Calculated properties

| Formula | System | Method | Remark | Shift in the O K-edge absorption threshold with respect to the same atom without the defect [eV] | Shift in the center of gravity of the O K-edge absorption relative to the same atom without the defect [eV] |
|---|---|---|---|---|---|
| low-density a-InGaZnO4 (ρ = 4.75 g/cm³) | O atom (neighbours Zn at 1.94 Å (which has 3 O), Zn at 2.06 Å (3 O), In at 2.20 Å (5 O), In at 2.21 Å (5 O); 2.78 Å from the defect) at an O vacancy (charge +2; the missing O was bonded to 1 In and 3 Zn; nearest metals In at 2.0 Å, Zn at 2.0 Å, Zn at 2.3 Å, Zn at 3.1 Å and Zn at 3.2 Å) | r²SCAN with half a core hole | such values missed their lab check; a learned potential made the glass | 0.28 | 0.07 |